Computed values

| Formula | Theory | Remark | Result |
|---|---|---|---|
| tetragonal Ba₂ZnN₂(001) on top of cubic gallium arsenide (100) | r2SCAN+rVV10 | - | work of separation 1.45 J/m²; shortest nearest-neighbour distance across the interface 1.90 angstrom; interface dipole -2.74 eV |
| hexagonal AuSn(101̄1) on top of fcc copper(111), fit 2 | r2SCAN+rVV10 | - | work of separation 2.25 J/m²; shortest nearest-neighbour distance across the interface 2.50 angstrom; interfacial contact potential -0.508 eV |
| B2 thorium monotelluride (111) on top of α-Li₂O(111) | r2SCAN+rVV10 | this method failed a lab check: work of separation | work of separation 1.02 J/m² |
| hexagonal tantalum disulfide (0001) on top of 3R-CuCrO₂(112̄0) | r2SCAN+rVV10 | this method failed a lab check: work of separation | work of separation 0.899 J/m² |
| Immm Rb2PtS2(011) on P-4m2 AlGaAs2(100) [zincblende (110)] | r2SCAN+rVV10 | - | work of separation 0.262 J/m²; shortest nearest-neighbour distance across the interface 3.36 angstrom; interface dipole -1.18 eV |
| orthorhombic strontium zinc oxide (001) on top of cubic boron arsenide (111)B | r2SCAN+rVV10 | - | work of separation 2.05 J/m²; shortest nearest-neighbour distance across the interface 1.36 angstrom; interface dipole -2.48 eV |
| rhombohedral Ge₄As₂Te₇(0001) on top of orthorhombic Sr₂PdO₃(001) | r2SCAN+rVV10 | - | work of separation 0.437 J/m²; shortest nearest-neighbour distance across the interface 3.22 angstrom; interface dipole 1.17 eV |
| rhombohedral yttrium iodide (0001) on top of cubic gallium phosphide (111)A, fit 2 | r2SCAN+rVV10 | - | work of separation 0.446 J/m²; shortest nearest-neighbour distance across the interface 2.53 angstrom; interface dipole 0.236 eV |
| tetragonal AlGaAs₂(112) [zincblende (110)] on top of rhombohedral Ga₇Te₁₀(011̄2) | r2SCAN+rVV10 | - | work of separation 0.607 J/m²; shortest nearest-neighbour distance across the interface 2.40 angstrom; interface dipole -0.268 eV |
| tetragonal tantalum dioxide (100) on top of tetragonal pentamolybdenum trisilicide (110) | r2SCAN+rVV10 | - | work of separation 2.03 J/m²; shortest nearest-neighbour distance across the interface 1.93 angstrom; interfacial contact potential 0.0305 eV |
| orthorhombic scandium monogermanide (010) on top of hexagonal Zr₅Al₃C(101̄0) | r2SCAN+rVV10 | - | work of separation 2.04 J/m²; shortest nearest-neighbour distance across the interface 2.70 angstrom; interfacial contact potential -1.83 eV |
| I41/amd YSi2(103) on P63/mmc Tm(0001) | r2SCAN+rVV10 | - | work of separation 2.57 J/m²; shortest nearest-neighbour distance across the interface 2.76 angstrom; interfacial contact potential 0.864 eV |